Computed values

PBEsol run on GeInScSe4 [No. 119] finished: length of lattice vector a = 5.484 Å, c-axis lattice parameter = 10.94 Å, D_calc = 5.534 g/cc, avg. NN distance r_NN = 2.697 Å, avg. distance from Ge to its 6 NNs = 2.726 Å
r2SCAN run on Ag3AsO4 [No. 218] finished: length of lattice vector a = 6.144 Å, D_calc = 6.622 g/cc, avg. NN distance r_NN = 1.959 Å, avg. distance from As to its 4 NNs = 1.711 Å [measured: a = 6.12 Å (cubic (H2_1)), density 6.657 g/cm³]